Task: estimate the HSE06 on r2SCAN+rVV10 geometries result for O-deficient orthorhombic Pca2_1 ZrO2 with uncompensated vacancies on 3.12% of the O sites (biaxially strained (0%) (001) film, Zr32O62 cell, single-domain reversal with O anions crossing the cation planes, through the Pbcm structure) (remark: not checked against measurements).
Answer: polarization reversal barrier 147.9 meV per formula unit